Simulation summary

We ran PBEsol on the Ruddlesden-Popper form of Sr₅Zr₄O₁₃ (Cmc2_1 relaxed to zero stress, ideal-RP-cell axes with a ≤ b, single domain, constant strain, 0 K) (remark: not checked against measurements; the cell is polar, so this may be a frozen ferroelectric's response) and found that its static dielectric constant along a is 34.0, its static permittivity in the b direction is 34.0 and its c-axis static dielectric constant is 24.7.
We ran r2SCAN+rVV10 on the 180° domain wall on (10-10) in R3c LiTaO3 (the X wall) (remark: not checked against measurements; the cell's two walls differ) and found that its electric field that suppresses the barrier to collective motion of the entire domain wall at 0 K is 2.9 MV/cm.